## Sr7Hf(BO3)6 (No. 148), (10-11) facet, O termination above B, from the bulk band edges
DFT (r2SCAN) results
electron affinity (EA): 1.48 eV

## Sr2Ir (No. 225), (331) facet, Sr termination above Ir
DFT (r2SCAN) results
vacuum work function: 2.58 eV